First-principles data

crystal & symmetry & system & theory & result \\
\hline
orthorhombic Sc$_{6}$Au$_{5}$Ga & Cmmm & (010) surface plane, t$_{film}$ = 7.1 Å & r2SCAN & computed band gap 0.00 eV \\
CrB-type yttrium monosilicide & - & La dopant on an Y site, 1 in every 16 substituted & PET-MAD-S 1.6 (machine-learned potential) & substitution energy 0.42 eV \\
tetragonal Hf$_{4}$CoAg & P4/mmm & - & r2SCAN & lattice constant a 3.182 Å; lattice constant c 11.34 Å \\
cubic FeNbF$_{6}$ & Fm$\bar{3}$m & - & LDA & density of states within about 0.4 eV of the Fermi level 0.572 states/eV per atom; spin polarisation near the Fermi level -92.96 %; largest spin moment on one atom 3.515 μB \\